{"formula": "an O vacancy in amorphous InGaZnO4 (cooled at 3 K/ps)", "case": "168-atom sample no. 7", "xc": "HSE06 (relaxed in HSE06) + transition-state theory with r2SCAN prefactors", "remark": "a learned potential made the glass; not checked against measurements", "base-10 logarithm of the defect diffusivity in cm²/s at 100 °C in the +2 charge state": -20.5, "base-10 logarithm of the defect diffusivity in cm²/s at 200 °C in the +2 charge state": -16.7, "base-10 logarithm of the defect diffusivity in cm²/s at 300 °C in the +2 charge state": -14.2, "base-10 logarithm of the defect diffusivity in cm²/s at 400 °C in the +2 charge state": -12.5}